Relaxed structures from a DFT study of the reaction B2H6(g) → BH3* + BH3(g) (dissociative adsorption; one BH3 stays on the B atom) at the two atoms of one dimer (bare Ge and bare B) on otherwise H-covered Ge(001)-2×1

They can include metastable forms and reference structures, such as a clean host or a free molecule. Learned potentials proposed many of the starting structures, and made any amorphous part.

A slab (B2Ge111H49, net moment 1 μB), relaxed in r2SCAN+rVV10 with the first 64 atoms held:
162
Lattice="16.001 0 0 0 16.001 0 0 0 27.5" pbc="T T F"
H 2 0.829 6
H 6 0.829 6
H 10.001 0.829 6
H 14.001 0.829 6
H 2 3.171 6
H 6 3.171 6
H 10.001 3.171 6
H 14.001 3.171 6
H 2 4.829 6
H 6 4.829 6
H 10.001 4.829 6
H 14.001 4.829 6
H 2 7.171 6
H 6 7.171 6
H 10.001 7.171 6
H 14.001 7.171 6
H 2 8.83 6
H 6 8.83 6
H 10.001 8.83 6
H 14.001 8.83 6
H 2 11.172 6
H 6 11.172 6
H 10.001 11.172 6
H 14.001 11.172 6
H 2 12.83 6
H 6 12.83 6
H 10.001 12.83 6
H 14.001 12.83 6
H 2 15.172 6
H 6 15.172 6
H 10.001 15.172 6
H 14.001 15.172 6
Ge 2 2 7
Ge 6 2 7
Ge 10.001 2 7
Ge 14.001 2 7
Ge 2 6 7
Ge 6 6 7
Ge 10.001 6 7
Ge 14.001 6 7
Ge 2 10.001 7
Ge 6 10.001 7
Ge 10.001 10.001 7
Ge 14.001 10.001 7
Ge 2 14.001 7
Ge 6 14.001 7
Ge 10.001 14.001 7
Ge 14.001 14.001 7
Ge 0 2 8.414
Ge 4 2 8.414
Ge 8.001 2 8.414
Ge 12.001 2 8.414
Ge 0 6 8.414
Ge 4 6 8.414
Ge 8.001 6 8.414
Ge 12.001 6 8.414
Ge 0 10.001 8.414
Ge 4 10.001 8.414
Ge 8.001 10.001 8.414
Ge 12.001 10.001 8.414
Ge 0 14.001 8.414
Ge 4 14.001 8.414
Ge 8.001 14.001 8.414
Ge 12.001 14.001 8.414
Ge 4.031 0 9.823
Ge 7.973 0 9.83
Ge 12.034 0 9.825
Ge 15.968 0 9.825
Ge 4.03 4.001 9.824
Ge 7.969 4.007 9.83
Ge 12.047 4.002 9.822
Ge 15.967 4.002 9.825
Ge 4.022 8.001 9.82
Ge 7.945 8.001 9.809
Ge 12.038 8 9.82
Ge 15.969 8 9.816
Ge 4.034 11.999 9.825
Ge 7.971 11.996 9.83
Ge 12.047 12 9.82
Ge 15.969 11.999 9.825
Ge 2 0 11.15
Ge 10.013 3.984 11.144
Ge 1.994 8.001 11.149
Ge 9.98 8.005 11.108
Ge 2.001 11.999 11.149
Ge 10.017 12.014 11.142
Ge 10.008 -0.001 11.158
Ge 1.998 4.001 11.15
Ge 13.998 0 11.328
Ge 5.999 3.999 11.328
Ge 14.002 4.012 11.334
Ge 5.987 8.002 11.317
Ge 14.009 8 11.315
Ge 6.002 11.995 11.329
Ge 14.003 11.989 11.332
Ge 6 15.999 11.322
Ge 2 2 12.512
Ge 10.007 1.999 12.524
Ge 1.99 6.001 12.512
Ge 9.994 6.025 12.485
Ge 1.994 10 12.512
Ge 9.99 9.986 12.484
Ge 2.001 14 12.512
Ge 10.008 13.998 12.522
Ge 6 1.997 12.788
Ge 13.999 2.006 12.787
Ge 5.983 6.011 12.786
Ge 13.977 6.018 12.794
Ge 5.996 9.989 12.793
Ge 13.979 9.982 12.792
Ge 6.002 13.999 12.787
Ge 14.001 13.994 12.785
Ge 0.118 2.001 14.072
Ge 3.879 2 14.074
Ge 8.12 1.996 14.075
Ge 11.886 2.046 14.09
Ge 0.107 6.004 14.069
Ge 3.868 6.003 14.075
Ge 8.104 5.998 14.06
Ge 11.87 6.172 14.112
Ge 11.871 9.832 14.105
Ge 0.109 9.997 14.067
Ge 3.874 9.996 14.073
Ge 8.117 9.962 14.073
Ge 0.119 13.999 14.071
Ge 3.881 13.998 14.074
Ge 8.121 13.989 14.075
Ge 11.888 13.958 14.086
B 11.106 8.005 14.68
Ge 9.055 7.982 15.188
Ge 0.751 -0.001 15.331
Ge 3.246 -0.001 15.333
Ge 11.256 0 15.335
Ge 0.747 4.004 15.33
Ge 3.243 4.001 15.334
Ge 8.733 4.013 15.323
Ge 11.222 4.098 15.32
Ge 0.748 8.001 15.332
Ge 3.242 8.001 15.339
Ge 11.23 11.905 15.314
Ge 0.748 11.996 15.329
Ge 3.244 11.997 15.333
Ge 8.74 11.968 15.315
Ge 8.758 15.994 15.333
H 3.782 0 16.775
H 11.777 0 16.783
H 0.212 4 16.772
H 3.78 4.004 16.775
H 8.187 4.021 16.757
H 11.764 4.098 16.76
H 0.209 8.001 16.773
H 3.781 7.999 16.778
H 11.772 11.907 16.754
H 0.212 11.998 16.771
H 3.78 11.997 16.774
H 8.206 11.959 16.756
H 0.215 15.999 16.773
H 8.224 15.996 16.775
H 7.353 7.593 17.332
B 8.548 7.706 17.323
H 9.219 6.726 17.524
H 9.019 8.787 17.598

A slab (B2Ge111H49, net moment 1 μB), relaxed in r2SCAN+rVV10 with the first 64 atoms held:
162
Lattice="16.001 0 0 0 16.001 0 0 0 27.5" pbc="T T F"
H 2 0.829 6
H 6 0.829 6
H 10.001 0.829 6
H 14.001 0.829 6
H 2 3.171 6
H 6 3.171 6
H 10.001 3.171 6
H 14.001 3.171 6
H 2 4.829 6
H 6 4.829 6
H 10.001 4.829 6
H 14.001 4.829 6
H 2 7.171 6
H 6 7.171 6
H 10.001 7.171 6
H 14.001 7.171 6
H 2 8.83 6
H 6 8.83 6
H 10.001 8.83 6
H 14.001 8.83 6
H 2 11.172 6
H 6 11.172 6
H 10.001 11.172 6
H 14.001 11.172 6
H 2 12.83 6
H 6 12.83 6
H 10.001 12.83 6
H 14.001 12.83 6
H 2 15.172 6
H 6 15.172 6
H 10.001 15.172 6
H 14.001 15.172 6
Ge 2 2 7
Ge 6 2 7
Ge 10.001 2 7
Ge 14.001 2 7
Ge 2 6 7
Ge 6 6 7
Ge 10.001 6 7
Ge 14.001 6 7
Ge 2 10.001 7
Ge 6 10.001 7
Ge 10.001 10.001 7
Ge 14.001 10.001 7
Ge 2 14.001 7
Ge 6 14.001 7
Ge 10.001 14.001 7
Ge 14.001 14.001 7
Ge 0 2 8.414
Ge 4 2 8.414
Ge 8.001 2 8.414
Ge 12.001 2 8.414
Ge 0 6 8.414
Ge 4 6 8.414
Ge 8.001 6 8.414
Ge 12.001 6 8.414
Ge 0 10.001 8.414
Ge 4 10.001 8.414
Ge 8.001 10.001 8.414
Ge 12.001 10.001 8.414
Ge 0 14.001 8.414
Ge 4 14.001 8.414
Ge 8.001 14.001 8.414
Ge 12.001 14.001 8.414
Ge 4.035 0 9.825
Ge 7.977 0 9.83
Ge 12.035 0 9.824
Ge 15.969 0 9.824
Ge 4.031 4.001 9.825
Ge 7.969 4.001 9.824
Ge 12.043 3.999 9.818
Ge 15.962 4.004 9.829
Ge 4.023 8 9.821
Ge 7.958 8.001 9.81
Ge 12.034 8 9.818
Ge 15.969 8.001 9.817
Ge 4.031 12 9.825
Ge 7.97 12 9.824
Ge 12.044 12.002 9.818
Ge 15.962 11.997 9.828
Ge 2.002 0 11.149
Ge 1.997 4.001 11.149
Ge 10.011 3.981 11.134
Ge 1.994 8.001 11.15
Ge 9.986 8 11.122
Ge 1.997 12 11.149
Ge 10.011 12.02 11.135
Ge 10.01 0 11.161
Ge 6.005 0 11.326
Ge 14 0 11.325
Ge 6.003 4 11.326
Ge 13.994 4.017 11.338
Ge 5.995 8.001 11.311
Ge 14.006 8 11.313
Ge 6.003 12.001 11.325
Ge 13.994 11.984 11.338
Ge 2.001 2.001 12.512
Ge 10.013 2.002 12.523
Ge 1.989 6.001 12.513
Ge 10.023 6 12.474
Ge 1.989 10 12.513
Ge 10.024 10 12.475
Ge 2.001 14.001 12.512
Ge 10.014 13.999 12.523
Ge 6.005 2.001 12.792
Ge 13.999 2.005 12.784
Ge 5.991 6.011 12.781
Ge 13.957 6.027 12.801
Ge 5.992 9.99 12.781
Ge 13.958 9.974 12.8
Ge 6.006 14 12.791
Ge 13.999 13.996 12.784
Ge 8.135 5.962 14.034
Ge 8.136 10.039 14.034
Ge 0.118 2.001 14.069
Ge 3.881 2.001 14.074
Ge 8.129 2.003 14.079
Ge 11.892 2.043 14.09
Ge 0.098 6.006 14.067
Ge 3.873 6.002 14.074
Ge 11.834 6.189 14.106
Ge 11.835 9.812 14.106
Ge 0.099 9.996 14.067
Ge 3.873 9.999 14.074
Ge 0.118 14 14.069
Ge 3.882 14 14.074
Ge 8.129 13.998 14.079
Ge 11.892 13.958 14.09
B 11.257 8.001 15.011
Ge 8.905 8.001 15.132
Ge 0.75 0 15.33
Ge 3.246 0 15.333
Ge 8.769 0 15.336
Ge 11.267 0 15.333
Ge 0.744 4.006 15.327
Ge 3.24 4.001 15.333
Ge 8.783 4.001 15.338
Ge 11.272 4.099 15.323
Ge 0.745 8.001 15.331
Ge 3.239 8.001 15.336
Ge 11.273 11.902 15.323
Ge 0.744 11.996 15.327
Ge 3.24 12 15.333
Ge 8.783 11.999 15.338
H 11.666 8 16.239
B 10.384 8.003 16.647
H 0.215 -0.001 16.772
H 3.781 0.001 16.776
H 8.233 -0.001 16.778
H 11.786 0.001 16.782
H 0.212 4 16.771
H 3.775 4.005 16.775
H 8.218 4.04 16.767
H 11.782 4.058 16.776
H 0.213 8 16.776
H 3.777 8.001 16.777
H 11.783 11.944 16.775
H 0.212 12 16.771
H 3.775 11.997 16.775
H 8.218 11.959 16.767
H 10.282 6.965 17.234
H 10.284 9.044 17.231

A slab (B2Ge111H49, net moment 1 μB), relaxed in r2SCAN+rVV10 with the first 64 atoms held:
162
Lattice="16.001 0 0 0 16.001 0 0 0 27.5" pbc="T T F"
H 2 0.829 6
H 6 0.829 6
H 10.001 0.829 6
H 14.001 0.829 6
H 2 3.171 6
H 6 3.171 6
H 10.001 3.171 6
H 14.001 3.171 6
H 2 4.829 6
H 6 4.829 6
H 10.001 4.829 6
H 14.001 4.829 6
H 2 7.171 6
H 6 7.171 6
H 10.001 7.171 6
H 14.001 7.171 6
H 2 8.83 6
H 6 8.83 6
H 10.001 8.83 6
H 14.001 8.83 6
H 2 11.172 6
H 6 11.172 6
H 10.001 11.172 6
H 14.001 11.172 6
H 2 12.83 6
H 6 12.83 6
H 10.001 12.83 6
H 14.001 12.83 6
H 2 15.172 6
H 6 15.172 6
H 10.001 15.172 6
H 14.001 15.172 6
Ge 2 2 7
Ge 6 2 7
Ge 10.001 2 7
Ge 14.001 2 7
Ge 2 6 7
Ge 6 6 7
Ge 10.001 6 7
Ge 14.001 6 7
Ge 2 10.001 7
Ge 6 10.001 7
Ge 10.001 10.001 7
Ge 14.001 10.001 7
Ge 2 14.001 7
Ge 6 14.001 7
Ge 10.001 14.001 7
Ge 14.001 14.001 7
Ge 0 2 8.414
Ge 4 2 8.414
Ge 8.001 2 8.414
Ge 12.001 2 8.414
Ge 0 6 8.414
Ge 4 6 8.414
Ge 8.001 6 8.414
Ge 12.001 6 8.414
Ge 0 10.001 8.414
Ge 4 10.001 8.414
Ge 8.001 10.001 8.414
Ge 12.001 10.001 8.414
Ge 0 14.001 8.414
Ge 4 14.001 8.414
Ge 8.001 14.001 8.414
Ge 12.001 14.001 8.414
Ge 4.035 0 9.826
Ge 7.977 0 9.83
Ge 12.035 0 9.824
Ge 15.969 0 9.823
Ge 4.028 4 9.823
Ge 7.969 4.002 9.824
Ge 12.045 3.998 9.816
Ge 15.961 4.004 9.828
Ge 4.023 8 9.823
Ge 7.962 8.001 9.813
Ge 12.033 8 9.821
Ge 15.967 8.001 9.817
Ge 4.028 12 9.823
Ge 7.969 11.999 9.824
Ge 12.045 12.003 9.817
Ge 15.962 11.997 9.828
Ge 2.001 0 11.149
Ge 1.996 4.001 11.149
Ge 10.014 3.976 11.131
Ge 1.993 8.001 11.149
Ge 9.989 8 11.132
Ge 1.996 12 11.149
Ge 10.014 12.024 11.132
Ge 10.01 0 11.162
Ge 6.006 0 11.328
Ge 14 0 11.324
Ge 5.999 3.997 11.322
Ge 13.994 4.018 11.339
Ge 5.997 8.001 11.312
Ge 14.006 8.001 11.314
Ge 5.999 12.005 11.322
Ge 13.994 11.984 11.338
Ge 2 2.001 12.512
Ge 10.015 2.002 12.523
Ge 1.984 6.001 12.513
Ge 10.03 5.989 12.478
Ge 1.985 10 12.513
Ge 10.031 10.01 12.479
Ge 2.001 14.001 12.512
Ge 10.016 13.999 12.523
Ge 6.004 2.002 12.794
Ge 14 2.006 12.781
Ge 5.978 6.006 12.777
Ge 13.951 6.027 12.801
Ge 5.979 9.996 12.777
Ge 13.952 9.975 12.801
Ge 6.004 13.999 12.794
Ge 14 13.996 12.781
Ge 8.122 5.915 14.025
Ge 8.123 10.084 14.026
Ge 0.116 2.001 14.069
Ge 3.879 2.002 14.076
Ge 8.13 2 14.079
Ge 11.894 2.044 14.089
Ge 0.093 6.006 14.065
Ge 3.866 6.002 14.075
Ge 11.847 6.209 14.13
Ge 11.85 9.794 14.131
Ge 0.094 9.996 14.065
Ge 3.866 9.999 14.076
Ge 0.117 14 14.069
Ge 3.88 14 14.076
Ge 8.13 14 14.08
Ge 11.895 13.958 14.089
Ge 8.961 8 14.973
B 11.182 8.002 14.971
Ge 0.749 0 15.33
Ge 3.244 0 15.334
Ge 8.772 0 15.336
Ge 11.27 0.001 15.333
Ge 0.739 4.006 15.327
Ge 3.235 4.001 15.334
Ge 11.284 4.102 15.323
Ge 0.738 8.001 15.331
Ge 3.232 8.001 15.336
Ge 11.285 11.9 15.322
Ge 0.74 11.995 15.327
Ge 3.235 12.001 15.335
Ge 8.795 3.986 15.355
Ge 8.797 12.014 15.355
B 10.431 8.01 16.614
H 9.076 7.997 16.69
H 0.213 -0.001 16.772
H 3.779 0.001 16.777
H 8.235 -0.001 16.778
H 11.788 0.001 16.782
H 0.207 3.999 16.77
H 3.771 4.006 16.777
H 8.222 4.032 16.78
H 11.787 4.054 16.777
H 0.208 8.001 16.775
H 3.772 8.001 16.777
H 11.79 11.95 16.776
H 0.207 12 16.77
H 3.77 11.997 16.777
H 8.223 11.967 16.78
H 10.646 6.965 17.165
H 10.628 9.063 17.155

A slab (B2Ge111H49, net moment 1 μB), relaxed in r2SCAN+rVV10 with the first 64 atoms held:
162
Lattice="16.001 0 0 0 16.001 0 0 0 27.5" pbc="T T F"
H 2 0.829 6
H 6 0.829 6
H 10.001 0.829 6
H 14.001 0.829 6
H 2 3.171 6
H 6 3.171 6
H 10.001 3.171 6
H 14.001 3.171 6
H 2 4.829 6
H 6 4.829 6
H 10.001 4.829 6
H 14.001 4.829 6
H 2 7.171 6
H 6 7.171 6
H 10.001 7.171 6
H 14.001 7.171 6
H 2 8.83 6
H 6 8.83 6
H 10.001 8.83 6
H 14.001 8.83 6
H 2 11.172 6
H 6 11.172 6
H 10.001 11.172 6
H 14.001 11.172 6
H 2 12.83 6
H 6 12.83 6
H 10.001 12.83 6
H 14.001 12.83 6
H 2 15.172 6
H 6 15.172 6
H 10.001 15.172 6
H 14.001 15.172 6
Ge 2 2 7
Ge 6 2 7
Ge 10.001 2 7
Ge 14.001 2 7
Ge 2 6 7
Ge 6 6 7
Ge 10.001 6 7
Ge 14.001 6 7
Ge 2 10.001 7
Ge 6 10.001 7
Ge 10.001 10.001 7
Ge 14.001 10.001 7
Ge 2 14.001 7
Ge 6 14.001 7
Ge 10.001 14.001 7
Ge 14.001 14.001 7
Ge 0 2 8.414
Ge 4 2 8.414
Ge 8.001 2 8.414
Ge 12.001 2 8.414
Ge 0 6 8.414
Ge 4 6 8.414
Ge 8.001 6 8.414
Ge 12.001 6 8.414
Ge 0 10.001 8.414
Ge 4 10.001 8.414
Ge 8.001 10.001 8.414
Ge 12.001 10.001 8.414
Ge 0 14.001 8.414
Ge 4 14.001 8.414
Ge 8.001 14.001 8.414
Ge 12.001 14.001 8.414
Ge 4.035 0 9.825
Ge 7.976 0 9.83
Ge 12.035 0 9.824
Ge 15.969 0 9.824
Ge 4.031 4.001 9.825
Ge 7.969 4.002 9.824
Ge 12.043 3.999 9.818
Ge 15.962 4.004 9.829
Ge 4.023 8 9.821
Ge 7.958 8.001 9.81
Ge 12.034 8 9.818
Ge 15.969 8.001 9.817
Ge 4.031 12 9.825
Ge 7.969 12 9.824
Ge 12.044 12.001 9.818
Ge 15.962 11.997 9.828
Ge 2.002 0 11.149
Ge 1.997 4.001 11.15
Ge 10.011 3.98 11.135
Ge 9.986 8 11.121
Ge 1.997 12 11.15
Ge 10.01 12.021 11.135
Ge 10.01 0 11.161
Ge 1.994 8.001 11.15
Ge 6.005 0 11.326
Ge 14 0 11.325
Ge 6.002 4 11.326
Ge 13.994 4.017 11.339
Ge 5.995 8.001 11.311
Ge 14.007 8 11.313
Ge 6.002 12.002 11.325
Ge 13.994 11.984 11.339
Ge 2.001 2 12.512
Ge 10.014 2.002 12.523
Ge 1.988 6.001 12.513
Ge 10.023 6 12.474
Ge 1.99 10 12.514
Ge 10.024 10 12.475
Ge 2.001 14.001 12.512
Ge 10.014 13.999 12.524
Ge 6.005 2.001 12.792
Ge 13.999 2.005 12.784
Ge 5.991 6.012 12.781
Ge 13.957 6.027 12.801
Ge 5.991 9.99 12.781
Ge 13.959 9.974 12.8
Ge 6.006 14 12.792
Ge 14 13.996 12.784
Ge 8.136 5.961 14.034
Ge 8.135 10.04 14.034
Ge 0.118 2.001 14.07
Ge 3.881 2.001 14.074
Ge 8.129 2.003 14.079
Ge 11.893 2.043 14.09
Ge 0.098 6.006 14.068
Ge 3.872 6.002 14.074
Ge 11.834 6.189 14.106
Ge 11.836 9.812 14.107
Ge 0.099 9.996 14.068
Ge 3.873 9.999 14.075
Ge 0.118 14 14.07
Ge 3.882 14 14.075
Ge 8.129 13.999 14.08
Ge 11.893 13.958 14.09
B 11.259 8.001 15.012
Ge 8.909 8.001 15.128
Ge 0.751 0 15.331
Ge 3.246 0 15.334
Ge 8.769 0.001 15.336
Ge 11.267 0 15.334
Ge 0.744 4.005 15.328
Ge 3.24 4.001 15.333
Ge 8.783 4.001 15.338
Ge 11.273 4.099 15.323
Ge 0.745 8.001 15.332
Ge 3.24 8 15.337
Ge 11.274 11.902 15.323
Ge 0.744 11.996 15.328
Ge 3.24 12 15.334
Ge 8.784 12 15.338
H 11.667 7.997 16.24
B 10.384 8.009 16.648
H 0.215 -0.001 16.773
H 3.781 0.001 16.776
H 8.233 0 16.778
H 11.786 0.001 16.783
H 0.212 3.999 16.772
H 3.775 4.005 16.776
H 8.218 4.041 16.767
H 11.782 4.059 16.776
H 0.213 8 16.776
H 3.778 8.001 16.778
H 11.783 11.944 16.776
H 0.211 12 16.771
H 3.775 11.997 16.776
H 8.219 11.958 16.767
H 10.276 6.973 17.238
H 10.285 9.052 17.226
